Formula & Symmetry & Case & Theory & Remark & Result \\
\hline
CoSe₂ & - & (100)-oriented film, about 9 Å thick, with sulfur in place of the outermost selenium & LDA & - & calculated band-gap energy 0.0 eV \\
(100) SrRu₂GeAs surface & I4mm & 8.5 Å slab & LDA & doubtful: it includes the strain energy of another functional's geometry & specific surface energy 1.8 J/m^2 \\
(100) Au₂Cu₂Sn surface & P4/mbm & 3.5 Å slab & LDA & doubtful & vacuum work function 4.4 eV \\
(001) MgAu₆Zn₅ surface & Immm & 6.6 Å slab & BEEF-vdW & doubtful: it includes the strain energy of another functional's geometry & specific surface energy 0.7 J/m^2 \\
Mg₂SiGePAs₃ & P1 & - & HSE06 & - & unit cell dimension a 5.863 Å; b-axis lattice constant 5.902 Å; cell length c 6.781 Å; theoretical density 3.614 g/cm^3; mean nearest-neighbor separation 2.375 Å; mean Si–neighbor distance (4 nearest neighbors) 2.328 Å \\
TaFe₄In & F-43m & - & r²SCAN & - & electronic density of states near the Fermi level (within about 0.4 eV) 0.626 states/eV per atom; spin polarisation in the vicinity of the Fermi level -5.71 %; largest on-site spin moment 2.451 Bohr magnetons \\
SnGe₃STe₂Se & P1 & - & AM05 & - & enthalpy of formation -0.2 eV/atom \\
ordered SiSe₀.₅S₀.₅ & P1 & - & rev-vdW-DF2 & - & V/N 23 Å^3/atom \\